Simulation summary

compound; space group; method; volume [A^3/atom]
Na4Fe5O10; P-1, triclinic; r2SCAN+U+rVV10; 11.0